DFT results

AgBr6CeRb in P-31c by r2SCAN+rVV10 -> conduction-band density-of-states effective mass 37 m0, effective conduction band density of states (300 K) 5.6e+21 cm^-3, energy difference between the first and second conduction bands 0.00 eV, hole mass 17 m0, m*_DOS,h 16 m0, valence-band effective DOS at 300 K 1.6e+21 cm^-3
C13H9AgN4O3 in Cc by r2SCAN+rVV10 -> conduction-band density-of-states effective mass 2.2 m0, effective conduction band density of states (300 K) 8.4e+19 cm^-3, energy difference between the first and second conduction bands 0.51 eV, hole mass 30 m0, m*_DOS,h 13 m0, valence-band effective DOS at 300 K 1.1e+21 cm^-3
Ag2Cl6Zr in R-3 by r2SCAN+rVV10 -> conduction-band density-of-states effective mass 6.4 m0, effective conduction band density of states (300 K) 4.1e+20 cm^-3, energy difference between the first and second conduction bands 0.09 eV, hole mass 3.9 m0, m*_DOS,h 9.8 m0, valence-band effective DOS at 300 K 7.6e+20 cm^-3
Br3ClI4Rb8 in R-3m by r2SCAN+rVV10 -> conduction-band density-of-states effective mass 0.37 m0, effective conduction band density of states (300 K) 5.6e+18 cm^-3, energy difference between the first and second conduction bands 0.83 eV, hole mass 4.2 m0, m*_DOS,h 6.4 m0, valence-band effective DOS at 300 K 4e+20 cm^-3
Ba3Ca4Sn4 in Immm by r²SCAN -> conduction-band density-of-states effective mass 0.57 m0, effective conduction band density of states (300 K) 1.1e+19 cm^-3, energy difference between the first and second conduction bands 0.56 eV, hole mass 0.83 m0, m*_DOS,h 1.9 m0, valence-band effective DOS at 300 K 6.8e+19 cm^-3
(NH4)4P4S8·2H2O in Pbam by r2SCAN+rVV10 -> conduction-band density-of-states effective mass 3.8 m0, effective conduction band density of states (300 K) 1.9e+20 cm^-3, energy difference between the first and second conduction bands 0.00 eV, hole mass 3.1 m0, m*_DOS,h 3.3 m0, valence-band effective DOS at 300 K 1.5e+20 cm^-3
O6PbTiW in P-31c by r²SCAN -> conduction-band density-of-states effective mass 3.1 m0, effective conduction band density of states (300 K) 1.4e+20 cm^-3, energy difference between the first and second conduction bands 0.06 eV, hole mass 0.66 m0, m*_DOS,h 0.65 m0, valence-band effective DOS at 300 K 1.3e+19 cm^-3
PSbSnZn in Cc by r2SCAN+rVV10 -> conduction-band density-of-states effective mass 0.10 m0, effective conduction band density of states (300 K) 8.2e+17 cm^-3, energy difference between the first and second conduction bands 0.21 eV, hole mass 0.22 m0, m*_DOS,h 0.50 m0, valence-band effective DOS at 300 K 8.9e+18 cm^-3
Pb3As2Te6 in R-3m by r2SCAN+rVV10 -> conduction-band density-of-states effective mass 1.6 m0, effective conduction band density of states (300 K) 5.3e+19 cm^-3, energy difference between the first and second conduction bands 0.15 eV, hole mass 0.21 m0, m*_DOS,h 0.36 m0, valence-band effective DOS at 300 K 5.5e+18 cm^-3
AgBe2F6Rb in C2/c by r²SCAN -> conduction-band density-of-states effective mass 0.81 m0, effective conduction band density of states (300 K) 1.8e+19 cm^-3, energy difference between the first and second conduction bands 2.12 eV, hole mass 11 m0, m*_DOS,h 12 m0, valence-band effective DOS at 300 K 9.8e+20 cm^-3
GaS5ScSr2 in Cmc21 by r²SCAN -> conduction-band density-of-states effective mass 0.83 m0, effective conduction band density of states (300 K) 1.9e+19 cm^-3, energy difference between the first and second conduction bands 0.08 eV, hole mass 1.7 m0, m*_DOS,h 2.1 m0, valence-band effective DOS at 300 K 7.5e+19 cm^-3
O8Rb2Se2Sr in R-3m by r²SCAN -> conduction-band density-of-states effective mass 0.52 m0, effective conduction band density of states (300 K) 9.5e+18 cm^-3, energy difference between the first and second conduction bands 0.84 eV, hole mass 8.8 m0, m*_DOS,h 9.4 m0, valence-band effective DOS at 300 K 7.2e+20 cm^-3
3R-Cl2Zr by r2SCAN+rVV10 -> conduction-band density-of-states effective mass 2.7 m0, effective conduction band density of states (300 K) 1.1e+20 cm^-3, energy difference between the first and second conduction bands 0.53 eV, hole mass 0.70 m0, m*_DOS,h 3.3 m0, valence-band effective DOS at 300 K 1.5e+20 cm^-3
Cl4CrCsH18N6O8 in R-3 by r2SCAN+U+rVV10 -> conduction-band density-of-states effective mass 12 m0, effective conduction band density of states (300 K) 9.8e+20 cm^-3, energy difference from the first conduction band to the next with the same spin 0.01 eV, absolute energy difference between the majority- and minority-spin conduction band edges 0.28 eV, hole mass 11 m0, m*_DOS,h 13 m0
FrAl2F7 in P2/m by r²SCAN -> conduction-band density-of-states effective mass 0.47 m0, effective conduction band density of states (300 K) 8.2e+18 cm^-3, energy difference between the first and second conduction bands 1.41 eV, hole mass 9.6 m0, m*_DOS,h 10 m0, valence-band effective DOS at 300 K 8e+20 cm^-3
AgCl3Co in C2/c by r2SCAN+U+rVV10 -> conduction-band density-of-states effective mass 6.8 m0, effective conduction band density of states (300 K) 4.4e+20 cm^-3, energy difference from the first conduction band to the next with the same spin 0.00 eV, hole mass 3.7 m0, m*_DOS,h 6.7 m0, valence-band effective DOS at 300 K 4.3e+20 cm^-3
BiGdI2O2 in P4mm by r2SCAN+rVV10 -> conduction-band density-of-states effective mass 0.29 m0, effective conduction band density of states (300 K) 3.9e+18 cm^-3, energy difference from the first conduction band to the next with the same spin 1.01 eV, hole mass 0.72 m0, m*_DOS,h 3.4 m0, valence-band effective DOS at 300 K 1.6e+20 cm^-3
BaSi(PO4)2 in R-3m by r²SCAN -> conduction-band density-of-states effective mass 0.68 m0, effective conduction band density of states (300 K) 1.4e+19 cm^-3, energy difference between the first and second conduction bands 1.17 eV, hole mass 2.5 m0, m*_DOS,h 8.9 m0, valence-band effective DOS at 300 K 6.6e+20 cm^-3
BaS4SnZn in Fdd2 by r2SCAN+rVV10 -> conduction-band density-of-states effective mass 0.58 m0, effective conduction band density of states (300 K) 1.1e+19 cm^-3, energy difference between the first and second conduction bands 0.03 eV, hole mass 1.5 m0, m*_DOS,h 2.4 m0, valence-band effective DOS at 300 K 9.3e+19 cm^-3
Fe4Mn3O24V6 in P-1 by r2SCAN+U -> conduction-band density-of-states effective mass 6.8 m0, effective conduction band density of states (300 K) 4.4e+20 cm^-3, energy difference from the first conduction band to the next with the same spin 0.03 eV, hole mass 19 m0, m*_DOS,h 8.5 m0, valence-band effective DOS at 300 K 6.2e+20 cm^-3
CoF4Na2 in Pbam by r2SCAN+U -> conduction-band density-of-states effective mass 24 m0, effective conduction band density of states (300 K) 2.9e+21 cm^-3, energy difference from the first conduction band to the next with the same spin 0.92 eV, hole mass 31 m0, m*_DOS,h 17 m0, valence-band effective DOS at 300 K 1.7e+21 cm^-3
Ho2S4Zn in Pnma by r²SCAN -> conduction-band density-of-states effective mass 0.99 m0, effective conduction band density of states (300 K) 2.5e+19 cm^-3, energy difference between the first and second conduction bands 0.00 eV, hole mass 0.83 m0, m*_DOS,h 0.91 m0, valence-band effective DOS at 300 K 2.2e+19 cm^-3
BiCa2O6Sb in R3 by r²SCAN -> conduction-band density-of-states effective mass 1.5 m0, effective conduction band density of states (300 K) 4.5e+19 cm^-3, energy difference between the first and second conduction bands 1.52 eV, hole mass 2.2 m0, m*_DOS,h 6.9 m0, valence-band effective DOS at 300 K 4.5e+20 cm^-3
RbSe4SrV in P21/m by r2SCAN+rVV10 -> conduction-band density-of-states effective mass 2.1 m0, effective conduction band density of states (300 K) 7.7e+19 cm^-3, energy difference between the first and second conduction bands 0.14 eV, hole mass 1.1 m0, m*_DOS,h 3.6 m0, valence-band effective DOS at 300 K 1.7e+20 cm^-3